First-principles data

## the transition state for diffusion of N into the ferromagnetic Co(0001) surface, 2.1 N atoms/nm², between its most stable site on the surface and that up to 2.15 Å deep
rev-vdW-DF2 results
maximum displacement of the host atoms: 0.28 Å
host deformation energy: 1.02 eV

## monolayer MoS$_2$ capped with amorphous Al$_2$O$_3$, O atom (bonded to 1 H at 0.97 Å and 2 Al at 1.76 to 1.96 Å; 2.1 Å into the amorphous Al2O3 from the interface) in a stack
r²SCAN ΔSCF on HSE06+D3(BJ) geometries results
remark: atoms' shifts narrowly missed their lab check; one small model of the interface
ΔE$_B$(O 1s) referenced to the average line position inside the a-Al$_2$O$_3$ layer: 1.00 eV

## a-SiO$_2$ with an OH site density of 4.1 sites/nm², reaction Mo(cht)(CO)3 → Mo(cht)(CO)2* + CO (Mo(cht)(CO)3 = tricarbonyl(cycloheptatriene)molybdenum) at a full inhibitor layer of butylphosphonic acid (bound by BuPO3H2 + OH* → PC4H10O3* + H2O; 3.4 per nm²), less one molecule per cell,, 1.45 nm² cell, gas at 10 Pa
transition-state theory on ωB97M-V//r²SCAN+rVV10 results
remark: not checked against measurements; a spectator ligand has slipped on or left its metal; from a constrained structure, not a true saddle; one patch of a glass that a learned potential made; the slab has a lower form; with estimated vibrations
log10[k(250 °C)/s⁻¹] for the adsorbed precursor state reacting: -6.0

## HfO$_2$ on SiO$_2$/Si(001), interstitial H (charge -1; 0.4 Å into the Si from the Si/SiO2 interface at the channel's upper face; nearest its centre are H at 0.0 Å, Si at 1.6 Å and O at 2.3 Å) in a stack
PBEsol on HSE06 geometries results
remark: atoms' shifts narrowly missed their lab check; one small model of the interface
defect-induced Si 2p BE shift in the initial-state approximation (one atom, 3.6 Å from the defect center): -0.29 eV
defect-induced O 1s BE shift in the initial-state approximation (one atom, 3.7 Å from the defect center): -0.35 eV
defect-induced Si 2p BE shift in the initial-state approximation (one atom, 4.0 Å from the defect center): -0.26 eV
defect-induced O 1s BE shift in the initial-state approximation (one atom, 4.2 Å from the defect center): -0.18 eV

## substrate-free Hf$_{0.5}$Zr$_{0.5}$O$_2$ film with a thickness of 6 cation layers, cut parallel to the (100) plane of the polar Pca21 crystal, polar axis c, Hf and Zr in alternate planes, 2×1 cell, bare
LDA on r²SCAN+rVV10 geometries results
remark: not checked against measurements
γ$_{surf}$ (mean of both faces): 1.77 J/m2
ΔE$_{tot}$ w.r.t. the bulk P21/c phase: 514.0 meV per cation
bulk energy of the parent phase with respect to monoclinic P21/c bulk: 43.3 meV per cation
electron potential energy in vacuum outside the positive polar surface minus that outside the negative one: -0.65 eV

## gaseous HCOF, name: formyl fluoride
B2GP-PLYP-D3(BJ)//ωB97X-D3(BJ) results
IP_vert: 12.70 eV
adiabatic ionization energy (AIE): 12.29 eV

## reaction Ti(CH3)2Cp2* → Ti(cyclo[CCHCHCHCH])(CH3)2(Cp)* + H* on Si-terminated C54-TiSi2(111)
rev-vdW-DF2 results
remark: this method missed its lab check
forward barrier E$_a$,fwd, referenced to the adsorbed reactant: 0.97 eV
transition-state energy referenced to the vapor-phase reactant: 0.30 eV

## gas-phase dissociation CF2=C=CF2⁺ → C3F3⁺ + F, parent molecule: tetrafluoroallene
ωB97M-V//ωB97X-D3(BJ) results
remark: not checked against measurements
energy change on dissociation at 0 K: 3.07 eV

## surface reaction cyclo[C(CH$_2$)CHCHCHCH](ads) → cyclo[C(CH)CHCHCHCH](ads) + H(ads) on Rh(211)
harmonic transition-state theory on RPBE//rev-vdW-DF2 results
log10 of the forward rate constant in s⁻¹ at 200 °C: 4.9
log10 of the forward rate constant in s⁻¹ at 300 °C: 6.2
log10 of the forward rate constant in s⁻¹ at 400 °C: 7.2
300 °C reverse rate constant per site at unit coverages, log10(k/s⁻¹): 9.0
log10 of the reactive uptake coefficient per gas-surface collision at T = 300 °C: 0.0

## Ruddlesden-Popper Ca3Hf2O7, (001) film at 0% biaxial strain, space group Cmc21
DFT (LDA) results
remark: not checked against measurements
deformation energy vs. the unstressed lattice: 33.1 meV per formula unit
average biaxial stress (+ tensile, − compressive): -0.1 GPa

## amorphous InGaZnO4 of low density (5.53 g/cm³), In atom (neighbours O at 2.01, 2.11, 2.17, 2.19 and 2.20 Å; nearest metal In at 3.13 Å; 2.55 Å from the defect) at interstitial H (charge +1; as a hydroxyl; nearest metals In at 2.5 Å, Zn at 2.6 Å, In at 2.6 Å, Zn at 2.7 Å and Ga at 2.9 Å)
LAK on r²SCAN geometries results
remark: such values missed their lab check, which had only other elements; a learned potential made the glass; includes a lasting rearrangement of the glass; the sign means little, as η is near 1
indium-115 quadrupolar coupling C_Q: -326 MHz
quadrupolar asymmetry: 0.90

## gas-phase dissociative ionization e⁻ + TiF4(py) → TiF4 + pyridine⁺ + 2 e⁻, py: pyridine
ωB97M-V//ωB97X-D3(BJ) results
remark: not checked against measurements
thermochemical threshold at 0 K: 9.96 eV

## gaseous CoCp(OH2)⁻, doublet, rearranged, anion of: aqua(cyclopentadienyl)cobalt
ωB97X-D3(BJ) results
distance between the closest pair of cobalt and carbon atoms: 2.144 Å
Co-O internuclear distance: 1.845 Å

## W(001)/orthorhombic Hf$_{0.5}$Zr$_{0.5}$O$_2$/W(001) stack with 6.0 extra O atoms per nm², W atom (bonded to 2 O at 1.96 to 2.54 Å and 8 W at 2.68 to 3.30 Å; in the electrode's outer plane that the polarization points towards) in a stack
PBEsol ΔSCF on r²SCAN geometries results
remark: atoms' shifts narrowly missed their lab check; one small model of the interface; the stack has a lower, rebuilt form
W 4f7/2 core-electron binding energy (CEBE) from the Fermi level, with one-line calibration to experiment: 31.30 eV
shift in W 4f binding energy from its average over the electrode's interior tungsten atoms: 0.25 eV
initial-state contribution to the W 4f core-level shift relative to the mean line inside the electrode: 0.44 eV
final-state relaxation contribution to the W 4f binding-energy shift with respect to the average line inside the electrode: -0.19 eV

## OSiO_ads on iridium (111)
rev-vdW-DF2 results
remark: this method missed its lab check
formation energy relative to H$_2$O(g), SiH$_4$(g) and H$_2$(g): -1.40 eV

## palladium silicide (#189), V_Pd–F complex, the lowest of the inequivalent Pd sites
RPBE on rescaled r²SCAN geometries results
remark: not checked against measurements
log10 of the vacancy-to-host-atom ratio at which half of the fluorine is trapped at 100 °C: -12.8
log10 of the vacancy-to-host-atom ratio at which half of the fluorine is trapped at 400 °C: -7.5
log10 of the vacancy-to-host-atom ratio at which half of the fluorine is trapped at 800 °C: -5.1

## cubic (B1) AlN with 8.33% cation-site Ca and 8.33% anion-site O substitution, stress-free, one quasi-random Al44Ca4N44O4 cell
DFT-PBEsol results
remark: not checked against measurements
cell parameter a: 4.118 Å

## reaction AlH3(N(CH3)3)* → AlH3* + N(CH3)3* on Al/Ni-terminated NiAl(110) precovered with 1.8 (Cp) per nm², 1.64 nm² cell
RPBE//rev-vdW-DF2 results
remark: only an estimate, as no saddle converged; the clean surface's cell may differ in width; the clean surface's value is doubtful
ΔE$_a$,app (covered − clean), with gas-phase reference states: -0.02 eV

## a-Si$_3$N$_4$ surface bearing 4.3 NH$_2$ groups and 4.3 NH groups per nm², reaction N-H* + Si2Cl6 → N-Si(SiCl3)Cl2* + HCl, 1.16 nm² cell
rev-vdW-DF2//r²SCAN+rVV10 results
remark: r2SCAN+rVV10 missed its lab check on barriers; includes a surface proton's move; its edge-sharing tetrahedra may be unusually reactive; one patch of a glass that a learned potential made; the slab has a lower form
E$_a$ from the adsorbed state: 0.70 eV

## gas-phase electron-impact ion-pair formation Si$_2$H$_6$ + e⁻ → SiH$_3$⁺ + SiH$_3$⁻ + e⁻
B2GP-PLYP-D3(BJ)//ωB97X-D3(BJ) results
remark: not checked against measurements
thermochemical threshold at 0 K: 9.98 eV

## iridium monosilicide (#62), jump of one matrix silicon atom into an adjacent vacant silicon site, 3.27 Å jump with fractional vector 0, -1, 0
DFT-PBEsol results
remark: not checked against measurements; the crystal distorts easily, so it may depend on the cell; may depend on the cell's size; the jump passes through an intermediate minimum
forward hop barrier: 1.38 eV

## an α-In2Se3-type monolayer of Ga2S3, in a form with sixfold metals and the middle anion moved along a lattice vector, on the polar form's lattice
DFT (LDA) results
remark: not checked against measurements
ΔE relative to the polar phase: 127.86 meV per 5-atom cell

## pristine TiN(100) against an amorphous SiO$_2$ surface carrying 4.1 OH groups per nm², initial uptake of WF6 after the inhibitor acetic acid (100 Pa; a full layer wherever it stays), precursor at 10 Pa
transition-state theory on r²SCAN+rVV10 (no better than guessing on published processes) results
remark: this method missed its lab check on sticking probabilities; first steps on ideal surfaces, not a film's selectivity; one patch of a glass that a learned potential made; the limits are for a further step that takes 1 s or no time; the slab has a lower form; this approach missed its lab check on selectivity; uptake on TiN(100) is rough
lower bound on log₁₀(r_TiN(100)/r_SiO$_2$) at 250 °C: 1.1
upper limit of the common logarithm of the ratio of the uptake rate on the (100) surface of TiN to that on SiO$_2$ at 250 °C: 14.4

## ZnO (hexagonal, P63mc) with 6.25% Mg occupancy on the Zn site (2.6×10²¹ cm⁻³), periodic array of neutral dopants, at the undoped r2SCAN lattice, site symmetry 3m
DFT-r2SCAN results
remark: not checked against measurements
average distance from Mg to its nearest neighbors: 1.958 Å
minimum nearest-neighbour distance of Mg: 1.956 Å
longest Mg nearest-neighbor bond length: 1.964 Å
deviation of the magnesium position from the ideal site: 0.01 Å
mean undoped-host bond length at the substitution site: 1.973 Å